Ag5Bi2Br12 in P-1; r2SCAN+rVV10; PDOS(E_F) of silver 4d orbitals per eV per atom of Ag 0.31; PDOS(E_F) of bismuth 6s orbitals per eV per atom of Bi 0.001; PDOS(E_F) of bismuth 6p orbitals per eV per atom of Bi 0.006; PDOS(E_F) of bromine 4p orbitals per eV per atom of Br 0.23
SrMgO2 in Pnma; r2SCAN shifted to the HSE06 gap; refractive index for 589 nm light polarised parallel to the a-axis 1.80; RI at 589 nm (along b) 1.80; refractive index n_c at 589 nm 1.81
ordered Ba0.5Sr0.5In3 in Pmm2; DFT-r2SCAN; ε_2^inter(0.5 eV) 55; ε_2^inter(0.75 eV) 47; ε_2^inter(1 eV) 32; ε_2^inter(1.25 eV) 27; ε_2^inter(1.5 eV) 24; ε_2^inter(2 eV) 24
C6H15ClN2S in P-1; r2SCAN+rVV10; bulk modulus divided by modulus of rigidity 3.13; speed of sound (longitudinal) 3.82 km s⁻¹; shear wave velocity 1.81 km s⁻¹; average sound velocity 2.04 km s⁻¹; Debye temperature T_D 290 K; minimal lattice thermal conductivity (k_min) 0.95 W m⁻¹ K⁻¹
Sr3Au8Bi in R3m; DFT-r2SCAN; principal component of the electric field gradient at the bismuth site 2.97 ×10²¹ V/m²; EFG asymmetry parameter η at the Bi site 0.00; Bi NQCC (absolute value) 30.3 MHz; maximum bismuth nuclear quadrupole resonance (NQR) frequency 5.04 MHz
SrCu(SeO4)2 in P-1; DFT-r2SCAN; minimum Se–O interatomic distance 1.63 angstrom; minimum Cu–O interatomic distance 1.97 angstrom; minimum Sr–O interatomic distance 2.78 angstrom
Ca2ScNbO6 in C2/m; DFT-r2SCAN; E(VB) − E(VB−1) 0.02 eV
BaCu2As4 in Fddd; DFT-r2SCAN; Cu NQCC (absolute value) 9.68 MHz; maximum copper nuclear quadrupole resonance (NQR) frequency 4.84 MHz; principal component of the electric field gradient at the arsenic site -24.1 ×10²¹ V/m²; EFG asymmetry parameter η at the As site 0.70; As NQCC (absolute value) 181 MHz; maximum arsenic nuclear quadrupole resonance (NQR) frequency 97.7 MHz
EuNi12B6 in R-3m; DFT-r2SCAN; maximum ρλ over the transport axes 18.8 ×10⁻¹⁶ Ω m²
SrCrVO5 in C2/c; r2SCAN+U shifted to the HSE06 gap; n(589 nm) at 10° from the a axis 2.14; RI at 589 nm (along b) 2.22; n(589 nm) nearly ⊥ ab 2.29
Cr2B3 in Cmcm; DFT-r2SCAN; Cr 3d PDOS per atom integrated over occupied states 5.1; barycentre of the filled part of the Cr 3d band referenced to the Fermi energy -2.91 eV; B 2p PDOS per atom integrated over occupied states 2.6; barycentre of the filled part of the B 2p band referenced to the Fermi energy -5.84 eV
Sc2Se3 in R-3m; r2SCAN+rVV10; calculated direct-gap volume deformation potential a_V 2.21 eV; K 26.4 GPa